Computed values

| Formula | Symmetry | System | Method | Remark | Highest power factor over relaxation time (300 K) [×10¹⁰ W/(m K² s)] | Highest power factor over relaxation time (600 K) [×10¹⁰ W/(m K² s)] | Highest power factor over relaxation time (900 K) [×10¹⁰ W/(m K² s)] |
|---|---|---|---|---|---|---|---|
| TiCoBi | F-43m | hole transport | r²SCAN + spin-orbit coupling | The undoped crystal's own electrons and holes change the coefficient by 10 μV/K or more up to 10¹⁹ per cm³ at 900 K, and the second set's often at heavier doping and lower temperature too. Those values hang on the gap, and on giving electrons and holes the same relaxation time. HSE06 gives these bands a gap of 1.10 eV | 26 | 74 | 110 |
| NaCl-type HfC | - | mobile electrons | HSE06 + spin-orbit coupling | - | 2.6 | 8.6 | 17 |